## Sc-N bond breaking by HCl(aq) in ScN modeled as a ScCl2(H2O)-NHSc(OH)2(H2O) cluster, explicit solvation by 3 extra waters, 1 molar etchant in preassociated form, bond from metal to entering group formed first
ωB97M-V/SMD//B3LYP-D4 results
remark: this method missed its lab check; the metal has fewer neighbors than in many solids, so may react far more easily than its film; the metal may hold too few waters; ωB97M-V's barriers on metals are below measured ones; forms with a further bridge, which can be much lower, were left out
gas-phase electronic energy component of the Gibbs free energy of activation at 25 °C: 5.3 kJ mol⁻¹
continuum solvation contribution to the Gibbs energy of activation at 25 °C: 73.1 kJ mol⁻¹
ZPE correction to the activation free energy at 25 °C: -9.9 kJ mol⁻¹
thermal enthalpy contribution to the Gibbs free energy of activation at 25 °C: -2.6 kJ mol⁻¹
activation entropy term −TΔS‡ at 25 °C: 5.6 kJ mol⁻¹

## Si-N hydrolysis reaction, assisted by H2PO4⁻, in aqueous etching of silicon nitride (modeled as a Si(NH2)3-N(SiH3)2 cluster), 3 added explicit waters, c(etchant) = 1 mol/L, along the associative path
ωB97M-V/SMD//B3LYP-D4 results
remark: this method missed its lab check; another of the molecules may react from a side branch more easily; a lower path may exist; ωB97M-V's Si-N barriers are far below those from measured etch rates
gas-phase electronic energy component of the Gibbs free energy of activation at 25 °C: 211.1 kJ mol⁻¹
continuum solvation contribution to the Gibbs energy of activation at 25 °C: -223.7 kJ mol⁻¹
ZPE correction to the activation free energy at 25 °C: 11.2 kJ mol⁻¹
thermal enthalpy contribution to the Gibbs free energy of activation at 25 °C: 0.9 kJ mol⁻¹
activation entropy term −TΔS‡ at 25 °C: 51.3 kJ mol⁻¹

## cleavage of the Sn–O bond by the oxygen atom of NH2OH in a Sn(OH)3-OSn(OH)3 cluster representing SnO2 in water, 3 additional explicit water molecules, 1 M etchant, pathway in which the metal first binds the incoming group
ωB97M-V/SMD//B3LYP-D4 results
remark: this method missed its lab check; the metal has fewer neighbors than in many solids, so may react far more easily than its film; the metal may hold too few waters; ωB97M-V's barriers on metals are below measured ones; forms with a further bridge, which can be much lower, were left out
gas-phase electronic energy component of the Gibbs free energy of activation at 25 °C: 40.5 kJ mol⁻¹
continuum solvation contribution to the Gibbs energy of activation at 25 °C: 9.1 kJ mol⁻¹
ZPE correction to the activation free energy at 25 °C: -6.1 kJ mol⁻¹
thermal enthalpy contribution to the Gibbs free energy of activation at 25 °C: 0.2 kJ mol⁻¹
activation entropy term −TΔS‡ at 25 °C: -1.9 kJ mol⁻¹

## Si-O bond breaking by HF2⁻ in the water-solvated Si(CH3)(OH)2-OSi(OH)3 cluster model of a low-permittivity organosilicate, 3 added explicit waters, c(etchant) = 1 mol/L, along the associative path
ωB97M-V/SMD//B3LYP-D4 results
remark: this method missed its lab check
gas-phase electronic energy component of the Gibbs free energy of activation at 25 °C: 80.1 kJ mol⁻¹
continuum solvation contribution to the Gibbs energy of activation at 25 °C: -30.7 kJ mol⁻¹
ZPE correction to the activation free energy at 25 °C: -1.8 kJ mol⁻¹
thermal enthalpy contribution to the Gibbs free energy of activation at 25 °C: -1.6 kJ mol⁻¹
activation entropy term −TΔS‡ at 25 °C: 1.7 kJ mol⁻¹

## the aqueous cleavage of the Sc-O bond of ScCl2(H2O)-OSc(OH)2(H2O) (a cluster model of Sc2O3) by OH⁻, 3 further explicit waters, etchant at 1 mol/L, hydrolysis
ωB97M-V/SMD//B3LYP-D4 results
remark: this method missed its lab check; the metal has fewer neighbors than in many solids, so may react far more easily than its film; the metal may hold too few waters; ωB97M-V's barriers on metals are below measured ones; forms with a further bridge, which can be much lower, were left out
gas-phase electronic energy component of the Gibbs free energy of activation at 25 °C: 17.7 kJ mol⁻¹
continuum solvation contribution to the Gibbs energy of activation at 25 °C: 33.1 kJ mol⁻¹
ZPE correction to the activation free energy at 25 °C: -0.6 kJ mol⁻¹
thermal enthalpy contribution to the Gibbs free energy of activation at 25 °C: -3.8 kJ mol⁻¹
activation entropy term −TΔS‡ at 25 °C: 7.8 kJ mol⁻¹

## Sn-O bond breaking by H3PO4(aq) in SnO2 modeled as a Sn(OH)3-OSn(OH)3 cluster, 3 additional explicit water molecules, 1 M etchant, pathway in which the metal first binds the incoming group
ωB97M-V/SMD//B3LYP-D4 results
remark: this method missed its lab check; the metal has fewer neighbors than in many solids, so may react far more easily than its film; the metal may hold too few waters; ωB97M-V's barriers on metals are below measured ones; forms with a further bridge, which can be much lower, were left out
gas-phase electronic energy component of the Gibbs free energy of activation at 25 °C: 163.7 kJ mol⁻¹
continuum solvation contribution to the Gibbs energy of activation at 25 °C: -105.2 kJ mol⁻¹
ZPE correction to the activation free energy at 25 °C: -6.4 kJ mol⁻¹
thermal enthalpy contribution to the Gibbs free energy of activation at 25 °C: 0.7 kJ mol⁻¹
activation entropy term −TΔS‡ at 25 °C: -3.4 kJ mol⁻¹

## hydrolytic Ta–N bond cleavage with H3O⁺ in acidic aqueous solution (oxidised tantalum nitride surface modelled as a TaO(OH)2-NHTaO(OH)2 cluster), extra explicit H2O: 3, etchant: 1 mol/L, reaction type: hydrolysis
ωB97M-V/SMD//B3LYP-D4 results
remark: this method missed its lab check; the metal has fewer neighbors than in many solids, so may react far more easily than its film; the metal may hold too few waters; ωB97M-V's barriers on metals are below measured ones; forms with a further bridge, which can be much lower, were left out
gas-phase electronic energy component of the Gibbs free energy of activation at 25 °C: 66.6 kJ mol⁻¹
continuum solvation contribution to the Gibbs energy of activation at 25 °C: -21.8 kJ mol⁻¹
ZPE correction to the activation free energy at 25 °C: 2.0 kJ mol⁻¹
thermal enthalpy contribution to the Gibbs free energy of activation at 25 °C: -2.2 kJ mol⁻¹
activation entropy term −TΔS‡ at 25 °C: 4.2 kJ mol⁻¹

## the aqueous cleavage of the Si-O bond of Si(OH)3-OB(OH)2 (a cluster model of borosilicate glass) by HF with HCl, 3 further explicit waters, etchant at 1 mol/L, its parts already together, associative path
ωB97M-V/SMD//B3LYP-D4 results
remark: this method missed its lab check
gas-phase electronic energy component of the Gibbs free energy of activation at 25 °C: -74.7 kJ mol⁻¹
continuum solvation contribution to the Gibbs energy of activation at 25 °C: 50.1 kJ mol⁻¹
ZPE correction to the activation free energy at 25 °C: 18.1 kJ mol⁻¹
thermal enthalpy contribution to the Gibbs free energy of activation at 25 °C: -3.4 kJ mol⁻¹
activation entropy term −TΔS‡ at 25 °C: 61.3 kJ mol⁻¹

## reaction of the F⁻ anion with Si(OSiH3)(OH)2–OSiH3 (model compound for SiO2) that cleaves the Si–O linkage in water, 4 added explicit waters, c(etchant) = 1 mol/L, along the associative path
ωB97M-V/SMD//B3LYP-D4 results
remark: this method missed its lab check
gas-phase electronic energy component of the Gibbs free energy of activation at 25 °C: -102.2 kJ mol⁻¹
continuum solvation contribution to the Gibbs energy of activation at 25 °C: 84.0 kJ mol⁻¹
ZPE correction to the activation free energy at 25 °C: 14.4 kJ mol⁻¹
thermal enthalpy contribution to the Gibbs free energy of activation at 25 °C: -5.2 kJ mol⁻¹
activation entropy term −TΔS‡ at 25 °C: 68.4 kJ mol⁻¹

## aqueous reaction Sc(OH)2(H2O)-OSi(OH)3 + HF (Sc–O cleavage, Sc silicate cluster model), 3 additional explicit water molecules, 1 M etchant, pathway in which the metal first binds the incoming group
ωB97M-V/SMD//B3LYP-D4 results
remark: this method missed its lab check; the metal has fewer neighbors than in many solids, so may react far more easily than its film; the metal may hold too few waters; ωB97M-V's barriers on metals are below measured ones; forms with a further bridge, which can be much lower, were left out
gas-phase electronic energy component of the Gibbs free energy of activation at 25 °C: 41.8 kJ mol⁻¹
continuum solvation contribution to the Gibbs energy of activation at 25 °C: 12.2 kJ mol⁻¹
ZPE correction to the activation free energy at 25 °C: -3.6 kJ mol⁻¹
thermal enthalpy contribution to the Gibbs free energy of activation at 25 °C: -3.4 kJ mol⁻¹
activation entropy term −TΔS‡ at 25 °C: 7.5 kJ mol⁻¹

## the aqueous cleavage of the Si-N bond of Si(SiH3)3-NHSiH3 (a cluster model of silicon-rich nitride) by F⁻, 3 further explicit waters, etchant at 1 mol/L, associative path
ωB97M-V/SMD//B3LYP-D4 results
remark: this method missed its lab check; the vibrations don't confirm a saddle; ωB97M-V's Si-N barriers are far below those from measured etch rates
gas-phase electronic energy component of the Gibbs free energy of activation at 25 °C: -44.9 kJ mol⁻¹
continuum solvation contribution to the Gibbs energy of activation at 25 °C: 53.3 kJ mol⁻¹
ZPE correction to the activation free energy at 25 °C: 6.2 kJ mol⁻¹
thermal enthalpy contribution to the Gibbs free energy of activation at 25 °C: -2.3 kJ mol⁻¹
activation entropy term −TΔS‡ at 25 °C: 61.8 kJ mol⁻¹

## Ti–N bond scission by H3PO4(aq) in the TiF3-NH2 cluster model of an oxidized Ti nitride surface, 3 additional explicit water molecules, 1 M etchant, pathway in which the metal first binds the incoming group
ωB97M-V/SMD//B3LYP-D4 results
remark: this method missed its lab check; the metal has fewer neighbors than in many solids, so may react far more easily than its film; the metal may hold too few waters; ωB97M-V's barriers on metals are below measured ones
gas-phase electronic energy component of the Gibbs free energy of activation at 25 °C: -53.9 kJ mol⁻¹
continuum solvation contribution to the Gibbs energy of activation at 25 °C: 107.7 kJ mol⁻¹
ZPE correction to the activation free energy at 25 °C: -5.0 kJ mol⁻¹
thermal enthalpy contribution to the Gibbs free energy of activation at 25 °C: -1.2 kJ mol⁻¹
activation entropy term −TΔS‡ at 25 °C: 3.0 kJ mol⁻¹

## reaction in water in which H2O2, acting with NH3, oxidizes the Ge–Si bond of GeH3-SiH3 (a molecular model of SiGe), stepwise oxidation mechanism, with 3 additional explicit waters, etchant as a preformed complex at 1 M
ωB97M-V/SMD//B3LYP-D4 results
remark: this method missed its lab check; ωB97M-V's barriers for Ge and SiGe are far above those from measured etch rates
gas-phase electronic energy component of the Gibbs free energy of activation at 25 °C: 57.3 kJ mol⁻¹
continuum solvation contribution to the Gibbs energy of activation at 25 °C: -29.7 kJ mol⁻¹
ZPE correction to the activation free energy at 25 °C: 5.7 kJ mol⁻¹
thermal enthalpy contribution to the Gibbs free energy of activation at 25 °C: 0.5 kJ mol⁻¹
activation entropy term −TΔS‡ at 25 °C: 48.8 kJ mol⁻¹

## aqueous cleavage of the Si-O bond of Si(OH)2-O in the ring Si(OH)2O(SiH2O)4 (a cluster model of SiO2) by H2PO4⁻, 3 added explicit waters, c(etchant) = 1 mol/L, along the associative path
ωB97M-V/SMD//B3LYP-D4 results
remark: this method missed its lab check
gas-phase electronic energy component of the Gibbs free energy of activation at 25 °C: -138.1 kJ mol⁻¹
continuum solvation contribution to the Gibbs energy of activation at 25 °C: 120.8 kJ mol⁻¹
ZPE correction to the activation free energy at 25 °C: 3.3 kJ mol⁻¹
thermal enthalpy contribution to the Gibbs free energy of activation at 25 °C: -3.2 kJ mol⁻¹
activation entropy term −TΔS‡ at 25 °C: 66.9 kJ mol⁻¹

## the aqueous cleavage of the W-O bond of WO2(OH)-OWO2OH (a cluster model of WO3) by NH3, 3 further explicit waters, etchant at 1 mol/L, a path on which the metal first binds the new group
ωB97M-V/SMD//B3LYP-D4 results
remark: this method missed its lab check; the metal has fewer neighbors than in many solids, so may react far more easily than its film; the metal may hold too few waters; ωB97M-V's barriers on metals are below measured ones; forms with a further bridge, which can be much lower, were left out
gas-phase electronic energy component of the Gibbs free energy of activation at 25 °C: 48.8 kJ mol⁻¹
continuum solvation contribution to the Gibbs energy of activation at 25 °C: 18.4 kJ mol⁻¹
ZPE correction to the activation free energy at 25 °C: -11.1 kJ mol⁻¹
thermal enthalpy contribution to the Gibbs free energy of activation at 25 °C: 1.9 kJ mol⁻¹
activation entropy term −TΔS‡ at 25 °C: -4.3 kJ mol⁻¹

## Y-O bond breaking by HCl(aq) in Y2O3 modeled as an YF2(H2O)-OY(OH)2(H2O) cluster, explicit solvation by 3 extra waters, 1 molar etchant in preassociated form, bond from metal to entering group formed first
ωB97M-V/SMD//B3LYP-D4 results
remark: this method missed its lab check; the metal has fewer neighbors than in many solids, so may react far more easily than its film; the metal may hold too few waters; ωB97M-V's barriers on metals are below measured ones; forms with a further bridge, which can be much lower, were left out
gas-phase electronic energy component of the Gibbs free energy of activation at 25 °C: 52.3 kJ mol⁻¹
ZPE correction to the activation free energy at 25 °C: -2.5 kJ mol⁻¹
activation entropy term −TΔS‡ at 25 °C: 7.9 kJ mol⁻¹

## water-induced Si–O bond scission in aqueous Si(OH)F2-OSiH3 (a molecular model of SiO2), A-type (associative) path, +1 explicit H2O, neat water
ωB97M-V/SMD//B3LYP-D4 results
remark: this method missed its lab check
gas-phase electronic energy component of the Gibbs free energy of activation at 25 °C: 81.5 kJ mol⁻¹
continuum solvation contribution to the Gibbs energy of activation at 25 °C: -70.7 kJ mol⁻¹
ZPE correction to the activation free energy at 25 °C: 11.4 kJ mol⁻¹
thermal enthalpy contribution to the Gibbs free energy of activation at 25 °C: -5.6 kJ mol⁻¹
activation entropy term −TΔS‡ at 25 °C: 47.0 kJ mol⁻¹

## aqueous cleavage of the Si-C bond of SiF3-CH=CH2 (a cluster model of a low-k film, as made or after a plasma) by HF, 3 added explicit waters, c(etchant) = 1 mol/L, along the associative path
ωB97M-V/SMD//B3LYP-D4 results
remark: this method missed its lab check
gas-phase electronic energy component of the Gibbs free energy of activation at 25 °C: 95.4 kJ mol⁻¹
continuum solvation contribution to the Gibbs energy of activation at 25 °C: -37.8 kJ mol⁻¹
ZPE correction to the activation free energy at 25 °C: -1.1 kJ mol⁻¹
thermal enthalpy contribution to the Gibbs free energy of activation at 25 °C: 0.2 kJ mol⁻¹
activation entropy term −TΔS‡ at 25 °C: 49.9 kJ mol⁻¹

## aqueous-phase oxidation of Si(GeH3)(OH)2-GeH3 (a model cluster for SiGe) with H2O2 at the Si-Ge bond, 1 extra explicit H2O, etchant concentration 1 mol/L, multi-step oxidative route
ωB97M-V/SMD//B3LYP-D4 results
remark: this method missed its lab check; ωB97M-V's barriers for Ge and SiGe are far above those from measured etch rates
gas-phase electronic energy component of the Gibbs free energy of activation at 25 °C: 54.5 kJ mol⁻¹
continuum solvation contribution to the Gibbs energy of activation at 25 °C: -4.5 kJ mol⁻¹
ZPE correction to the activation free energy at 25 °C: 1.4 kJ mol⁻¹
thermal enthalpy contribution to the Gibbs free energy of activation at 25 °C: -4.2 kJ mol⁻¹
activation entropy term −TΔS‡ at 25 °C: 58.3 kJ mol⁻¹

## Si-N bond breaking in silicon nitride (modeled by the cluster Si(NH2)3-NHSiH3) by an aqueous etchant of HF plus H3PO4, with 3 extra water molecules treated explicitly, 1 mol L⁻¹ preassembled etchant, via an associative pathway
ωB97M-V/SMD//B3LYP-D4 results
remark: this method missed its lab check; probably overstates the barrier, as another protonated group would leave first; a deeper minimum may come first, from which it would be higher; ωB97M-V's Si-N barriers are far below those from measured etch rates
gas-phase electronic energy component of the Gibbs free energy of activation at 25 °C: 204.7 kJ mol⁻¹
continuum solvation contribution to the Gibbs energy of activation at 25 °C: -149.7 kJ mol⁻¹
ZPE correction to the activation free energy at 25 °C: -4.3 kJ mol⁻¹
thermal enthalpy contribution to the Gibbs free energy of activation at 25 °C: -1.7 kJ mol⁻¹
activation entropy term −TΔS‡ at 25 °C: 1.7 kJ mol⁻¹

## aqueous oxidation of the Si-B bond of SiF3-BH3⁻ (a cluster model of boron-doped silicon) by peracetic acid, explicit solvation by 3 extra waters, 1 molar etchant, oxidation in more than one elementary step
ωB97M-V/SMD//B3LYP-D4 results
remark: this method missed its lab check
gas-phase electronic energy component of the Gibbs free energy of activation at 25 °C: 83.1 kJ mol⁻¹
continuum solvation contribution to the Gibbs energy of activation at 25 °C: -25.1 kJ mol⁻¹
ZPE correction to the activation free energy at 25 °C: 2.9 kJ mol⁻¹
thermal enthalpy contribution to the Gibbs free energy of activation at 25 °C: -2.4 kJ mol⁻¹
activation entropy term −TΔS‡ at 25 °C: 57.9 kJ mol⁻¹

## the aqueous cleavage of the Si-H bond of Si(OH)3-H by HF with H3O⁺, 3 further explicit waters, etchant at 1 mol/L, its parts already together, associative path
ωB97M-V/SMD//B3LYP-D4 results
remark: this method missed its lab check
gas-phase electronic energy component of the Gibbs free energy of activation at 25 °C: -27.8 kJ mol⁻¹
continuum solvation contribution to the Gibbs energy of activation at 25 °C: 33.2 kJ mol⁻¹
ZPE correction to the activation free energy at 25 °C: 13.8 kJ mol⁻¹
thermal enthalpy contribution to the Gibbs free energy of activation at 25 °C: -2.1 kJ mol⁻¹
activation entropy term −TΔS‡ at 25 °C: 55.7 kJ mol⁻¹

## aqueous oxidation of the Si-H bond of Si(OSiH3)2(SiH3)-H (a cluster model of silicon's native oxide) by H2O2 with F⁻, stepwise oxidation mechanism, with 3 additional explicit waters, etchant as a preformed complex at 1 M
ωB97M-V/SMD//B3LYP-D4 results
remark: this method missed its lab check
gas-phase electronic energy component of the Gibbs free energy of activation at 25 °C: -40.6 kJ mol⁻¹
continuum solvation contribution to the Gibbs energy of activation at 25 °C: 77.6 kJ mol⁻¹
ZPE correction to the activation free energy at 25 °C: -5.7 kJ mol⁻¹
thermal enthalpy contribution to the Gibbs free energy of activation at 25 °C: -0.9 kJ mol⁻¹
activation entropy term −TΔS‡ at 25 °C: 58.8 kJ mol⁻¹

## aqueous cleavage of the Sn-O bond of Sn(CH3)(OH)2-OSn(OH)2CH3 (a cluster model of a tin-oxo resist) by acetic acid, 3 additional explicit water molecules, 1 M etchant, pathway in which the metal first binds the incoming group
ωB97M-V/SMD//B3LYP-D4 results
remark: this method missed its lab check; rough, as its top isn't a saddle; the metal has fewer neighbors than in many solids, so may react far more easily than its film; the metal may hold too few waters; ωB97M-V's barriers on metals are below measured ones; forms with a further bridge, which can be much lower, were left out
gas-phase electronic energy component of the Gibbs free energy of activation at 25 °C: 11.4 kJ mol⁻¹
continuum solvation contribution to the Gibbs energy of activation at 25 °C: 24.6 kJ mol⁻¹
ZPE correction to the activation free energy at 25 °C: -0.7 kJ mol⁻¹
thermal enthalpy contribution to the Gibbs free energy of activation at 25 °C: 0.4 kJ mol⁻¹
activation entropy term −TΔS‡ at 25 °C: -1.7 kJ mol⁻¹